Simulation summary

formula	space group	system	method	result
Sc3As2S	P-3m1	-	rSCAN	density of states within about 0.2 eV of the Fermi energy 0.298 states/eV per atom
N₄WZn₃	No. 121	-	HISS	electron band mass 0.64 m_0
Ti3SnC	Pm-3m	-	PET-OMAD-S (machine-learned potential)	shear modulus (VRH average) 64.74 GPa; Young's modulus E in the Hill approximation 169.6 GPa; second-order elastic constant C11 260.8 GPa; second-order elastic constant C12 92.91 GPa; second-order elastic constant C44 54.37 GPa; Poisson's ratio (Hill) 0.310
AlInNi₂Pt₂Ti₂	No. 115	under uniaxial strain of -0.5% in the [001] direction	PBEsol	lowest optical phonon frequency at Γ (imaginary shown as negative) 60.22 cm⁻¹